## FeNi (11$\bar{2}$0) (R$\bar{3}$m), 7.6 Å thick film
EAM (force field) results
surface energy: 1.9 J/m²

## GeSi$_{2}$O$_{6}$ (C2), gallium replacing germanium, 1 out of 4
PBEsol results
lattice constant a: 8.768 Å
lattice constant b: 4.936 Å
lattice constant c: 5.523 Å
mean distance from the doped site to its 4 nearest neighbours: 1.818 Å
change in volume per atom: 1.634 %